Simulation summary

| Compound | Space group | Functional | Result |
|---|---|---|---|
| LaZn$_{2}$Si$_{2}$ | P4/mmm | r2SCAN | interband ε2 (0.5 eV) 22; interband ε2 (0.75 eV) 29; interband ε2 (1 eV) 29; interband ε2 (1.25 eV) 32; interband ε2 (1.5 eV) 36; interband ε2 (2 eV) 25 |
| La$_{2}$Rh$_{3}$PdIn$_{2}$ | P3m1 | r2SCAN | interband ε2 (3 eV) 11; interband ε2 (5 eV) 7.3 |
| Cs$_{3}$Ca$_{4}$F$_{12}$ | Im$\bar{3}$m | r2SCAN | interband ε2 (3 eV) 0.00; interband ε2 (5 eV) 0.00 |
| CaAgGa$_{2}$ | Cmcm | r2SCAN | interband ε2 (0.5 eV) 35; interband ε2 (0.75 eV) 42; interband ε2 (1 eV) 42; interband ε2 (1.25 eV) 28; interband ε2 (1.5 eV) 28; interband ε2 (2 eV) 19 |
| Nb$_{6}$MoRh | Pm$\bar{3}$ | r2SCAN | interband ε2 (0.5 eV) 110; interband ε2 (0.75 eV) 88; interband ε2 (1 eV) 70; interband ε2 (1.25 eV) 59; interband ε2 (1.5 eV) 42; interband ε2 (2 eV) 36 |
| CoInSn3 | C2/m | r2SCAN | interband ε2 (0.5 eV) 57; interband ε2 (0.75 eV) 46; interband ε2 (1 eV) 43; interband ε2 (1.25 eV) 42; interband ε2 (1.5 eV) 48; interband ε2 (2 eV) 44 |
| CuAu$_{6}$Ga | I4/mmm | r2SCAN | interband ε2 (0.5 eV) 129; interband ε2 (0.75 eV) 37; interband ε2 (1 eV) 19; interband ε2 (1.25 eV) 16; interband ε2 (1.5 eV) 8.4; interband ε2 (2 eV) 4.2 |
| Sc$_{2}$Rh$_{5}$Sb | Pbam | r2SCAN | interband ε2 (3 eV) 18; interband ε2 (5 eV) 10 |
| BaCa$_{2}$Pd | Cmcm | r2SCAN | interband ε2 (3 eV) 4.5; interband ε2 (5 eV) 2.7 |
| Fe4Co | I4/mmm | r2SCAN | interband ε2 (0.5 eV) 18; interband ε2 (0.75 eV) 19; interband ε2 (1 eV) 24; interband ε2 (1.25 eV) 22; interband ε2 (1.5 eV) 20; interband ε2 (2 eV) 19 |
| Ca$_{3}$La$_{3}$Si$_{4}$ | Amm2 | r2SCAN | interband ε2 (3 eV) 11; interband ε2 (5 eV) 7.1 |
| W$_{2}$Ir$_{3}$Ga | P4/mmm | r2SCAN | interband ε2 (3 eV) 22; interband ε2 (5 eV) 14 |
| ZnGa$_{4}$Al$_{7}$ | P$\bar{3}$m1 | r2SCAN | interband ε2 (0.5 eV) 243; interband ε2 (0.75 eV) 98; interband ε2 (1 eV) 53; interband ε2 (1.25 eV) 46; interband ε2 (1.5 eV) 39; interband ε2 (2 eV) 22 |
| CaPdZn$_{4}$ | F$\bar{4}$3m | r2SCAN | interband ε2 (3 eV) 12; interband ε2 (5 eV) 6.1 |
| Sc$_{6}$RuGe$_{2}$ | P$\bar{6}$2m | r2SCAN | interband ε2 (0.5 eV) 36; interband ε2 (0.75 eV) 45; interband ε2 (1 eV) 36; interband ε2 (1.25 eV) 34; interband ε2 (1.5 eV) 21; interband ε2 (2 eV) 13 |
| Sr$_{2}$Au | Pnnm | r2SCAN | interband ε2 (0.5 eV) 25; interband ε2 (0.75 eV) 25; interband ε2 (1 eV) 21; interband ε2 (1.25 eV) 22; interband ε2 (1.5 eV) 22; interband ε2 (2 eV) 9.3 |
| CaTi$_{2}$N$_{3}$ | Immm | r2SCAN | interband ε2 (3 eV) 6.2; interband ε2 (5 eV) 6.5 |
| ScHfCu4 | F-43m | r2SCAN | interband ε2 (0.5 eV) 64; interband ε2 (0.75 eV) 51; interband ε2 (1 eV) 31; interband ε2 (1.25 eV) 25; interband ε2 (1.5 eV) 20; interband ε2 (2 eV) 16 |
| Zr$_{3}$RuIr$_{2}$ | Cmmm | r2SCAN | interband ε2 (0.5 eV) 48; interband ε2 (0.75 eV) 31; interband ε2 (1 eV) 20; interband ε2 (1.25 eV) 18; interband ε2 (1.5 eV) 19; interband ε2 (2 eV) 23 |
| FeRhIrAl | F$\bar{4}$3m | r2SCAN | interband ε2 (0.5 eV) 20; interband ε2 (0.75 eV) 16; interband ε2 (1 eV) 14; interband ε2 (1.25 eV) 14; interband ε2 (1.5 eV) 15; interband ε2 (2 eV) 27 |
| La$_{2}$CuSb$_{4}$ | P$\bar{4}$m2 | r2SCAN+rVV10 | interband ε2 (3 eV) 12; interband ε2 (5 eV) 8.4 |
| Mg$_{2}$Ag$_{3}$ | C2/m | r2SCAN | interband ε2 (0.5 eV) 42; interband ε2 (0.75 eV) 52; interband ε2 (1 eV) 25; interband ε2 (1.25 eV) 11; interband ε2 (1.5 eV) 5.9; interband ε2 (2 eV) 7.7 |
| SrPtAuIn$_{2}$ | P4/nmm | r2SCAN | interband ε2 (0.5 eV) 75; interband ε2 (0.75 eV) 48; interband ε2 (1 eV) 35; interband ε2 (1.25 eV) 27; interband ε2 (1.5 eV) 27; interband ε2 (2 eV) 15 |
| Ti$_{6}$Au$_{2}$ON | Fm$\bar{3}$m | r2SCAN | interband ε2 (3 eV) 9.7; interband ε2 (5 eV) 7.2 |
| LaMn$_{3}$Ti$_{4}$O$_{12}$ | Im$\bar{3}$ | r2SCAN+U | interband ε2 (3 eV) 1.8; interband ε2 (5 eV) 5.9 |
| zirconium(IV) telluride | R$\bar{3}$m | r2SCAN+rVV10 | interband ε2 (3 eV) 4.9; interband ε2 (5 eV) 9.3 |
| Y3Ni8Ga | R3m | r2SCAN | interband ε2 (0.5 eV) 71; interband ε2 (0.75 eV) 51; interband ε2 (1 eV) 44; interband ε2 (1.25 eV) 38; interband ε2 (1.5 eV) 30; interband ε2 (2 eV) 22 |
| CaFe$_{6}$Ge$_{6}$ | P6/mmm | r2SCAN | interband ε2 (3 eV) 17; interband ε2 (5 eV) 12 |
| Nb4SnC2P | P-6m2 | r2SCAN | interband ε2 (0.5 eV) 74; interband ε2 (0.75 eV) 45; interband ε2 (1 eV) 34; interband ε2 (1.25 eV) 23; interband ε2 (1.5 eV) 23; interband ε2 (2 eV) 18 |
| Nb$_{2}$CoRh | P4/mmm | r2SCAN | interband ε2 (3 eV) 22; interband ε2 (5 eV) 14 |
| Y3Pd2Ga4 | C2/m | r2SCAN | interband ε2 (3 eV) 10; interband ε2 (5 eV) 8.4 |
| ScZrCSe | P63mc | r2SCAN | interband ε2 (3 eV) 10; interband ε2 (5 eV) 9.7 |